## chalcopyrite copper gallium telluride, vanadium dopant on a copper site, 1 in 10
r2SCAN results
a: 6.078 Å
length of lattice vector c: 11.99 Å
average of the 4 shortest interatomic distances from the doping site: 2.694 Å
relative change in volume per atom: 1.331 %

## Ca3Zn2As4 (C2/m), In substituting for Zn, 1 in 8
r2SCAN results
a: 15.44 Å
lattice parameter b: 4.200 Å
length of lattice vector c: 6.775 Å
average of the 4 shortest interatomic distances from the doping site: 2.660 Å
relative change in volume per atom: 1.277 %